First-principles data

trigonal ZnIn2GeO6 [P-3m1, No. 164], in the ZnGa2GeO6 lattice
functional: MACE-MPA-0+D3(BJ) (machine-learned potential)
lowest optical phonon at the zone centre (negative if imaginary): -61.42 cm⁻¹

L21 NbRu2Al
functional: r2SCAN
lowest optical phonon at the zone centre (negative if imaginary): 204.8 cm⁻¹